DFT results

According to r²SCAN+D3(BJ), H5NBr2 in Imm2, #44 has a lowest optical phonon at the zone centre (negative if imaginary) of 62.74 cm⁻¹.

At the r2SCAN level, ordered Ba0.8Ca0.2Se in I4/mmm, #139 (lattice fixed to that of Ba4CaTe5) shows a lowest optical phonon at the zone centre (negative if imaginary) of -76.39 cm⁻¹, a mean electronic relative permittivity of 4.500, a long-wavelength refractive index (mean over directions) of 2.121 and a birefringence (extraordinary less ordinary index) of -0.004.

According to LDA, GaTe in R-3m, #166 has a lowest optical phonon at the zone centre (negative if imaginary) of 46.03 cm⁻¹.

At the r2SCAN level, Mg2Cd2SSe3 in P3m1, #156 (+2% (11-20) biaxial strain, out-of-plane dimension fixed) shows a lowest optical phonon at the zone centre (negative if imaginary) of 33.73 cm⁻¹, a mean electronic relative permittivity of 5.018 and a long-wavelength refractive index (mean over directions) of 2.240.

According to PBEsol, Mg2PdNi in P4/mmm, #123 has a lowest optical phonon at the zone centre (negative if imaginary) of 114.5 cm⁻¹.

At the HSE06 level, KBiHf2O6 in P4mm, #99 shows a lowest optical phonon at the zone centre (negative if imaginary) of -38.46 cm⁻¹.

At the r2SCAN level, BaLuCuSe3 in Cmcm, #63 shows a lowest optical phonon at the zone centre (negative if imaginary) of 47.74 cm⁻¹.

According to PBEsol, MnFe7N2 in I4/mmm (remark: not the ground state) has a lowest optical phonon at the zone centre (negative if imaginary) of 94.58 cm⁻¹.

At the SevenNet-l3i5 (machine-learned potential) level, TiNb5 in Cmmm, #65 (at p = 5 GPa) shows a lowest optical phonon at the zone centre (negative if imaginary) of 89.20 cm⁻¹.

According to PBEsol, Ti3AlB in Pm-3m, #221 has a lowest optical phonon at the zone centre (negative if imaginary) of 200.1 cm⁻¹.

At the BLYP level, In2O3 in P63/mmc, #194 (at p = 2 GPa) shows a lowest optical phonon at the zone centre (negative if imaginary) of 60.54 cm⁻¹.

At the r2SCAN level, KTlTeSe4 in Cm (+0.8% biaxial strain in the (001) plane) shows a lowest optical phonon at the zone centre (negative if imaginary) of 30.84 cm⁻¹.

At the r2SCAN level, ZrRh2Au in P4/mmm, #123 shows a lowest optical phonon at the zone centre (negative if imaginary) of 120.8 cm⁻¹.

According to PET-OMAD-S (machine-learned potential), Rh4Bi4Se3S in R3 (+1.6% uniaxial strain along [11-20]) has a lowest optical phonon at the zone centre (negative if imaginary) of 69.00 cm⁻¹.

According to PET-MAD-S 1.6 (machine-learned potential), In5NP4 in Imm2 has a lowest optical phonon at the zone centre (negative if imaginary) of 55.28 cm⁻¹.

According to PBEsol, Ba2CuSi in R3m, #160 has a lowest optical phonon at the zone centre (negative if imaginary) of 55.37 cm⁻¹, a resistivity from phonons at 300 K (in the basal plane) of 69.65 μΩ cm, a resistivity from phonons at 300 K (along c) of 85.86 μΩ cm, an electron-phonon coupling constant λ of 0.581 and an electrons' mean free path at 300 K of 4.127 nm.

According to HISS, NbPd2Pt in P4/mmm, #123 has a lowest optical phonon at the zone centre (negative if imaginary) of 111.1 cm⁻¹.

At the vdW-DF2 level, InVO4 in F-43m (on the lattice of InTaO4) shows a lowest optical phonon at the zone centre (negative if imaginary) of 102.9 cm⁻¹.

At the PET-OMAD-S (machine-learned potential) level, ordered InP0.25Sb0.75 in R3m, #160 shows a lowest optical phonon at the zone centre (negative if imaginary) of 29.85 cm⁻¹.

According to PET-OMat-S (machine-learned potential), Ag4Ti2S2Te3Se in P1, #1 has a lowest optical phonon at the zone centre (negative if imaginary) of 23.50 cm⁻¹.

At the PBEsol level, Ir2Rh2Cu in Cm (at 20 GPa) shows a lowest optical phonon at the zone centre (negative if imaginary) of 161.9 cm⁻¹.

At the HSE06 level, KY2NbO6 in C2/m, #12 shows a lowest optical phonon at the zone centre (negative if imaginary) of 92.35 cm⁻¹.

At the HSE06 level, ScSi2 in Cmcm shows a lowest optical phonon at the zone centre (negative if imaginary) of 159.5 cm⁻¹.

According to r2SCAN, L10 CoPt in P4/mmm (+2.4% uniaxial strain along [110], other dimensions held) has a lowest optical phonon at the zone centre (negative if imaginary) of 142.9 cm⁻¹.